Computed values

Crystal & System & Theory & Remark & Result \\
\hline
slab model of the orthorhombic Pca21 Hf0.5Zr0.5O2 (101) surface (free-standing, 8 cation layers) & polar axis c, Hf and Zr in alternate planes, with 1 × (O replaced by N on the positive face and H⁺ added on the negative face) per 37 Å² cell & one-shot HSE06 on r2SCAN+rVV10 orbitals and geometries & not checked against measurements; the bare film is only metastable & energy of reaction of NH3 with the clean slab to give surface charges and H2O, per charge pair (negative if downhill) 0.194 eV \\
a free-standing (101) film of 6 cation layers cut from polar orthorhombic (Pca21) HfO2 & polar axis c, 1×2 cell, with 1 × (O²⁻ added on the positive face and O²⁻ taken off on the negative face) per 73 Å² cell & r2SCAN on r2SCAN+rVV10 geometries & not checked against measurements; the bare film is only metastable & energy change ΔE on adding charges to the faces of the bare film, per pair (negative if exothermic) -1.858 eV \\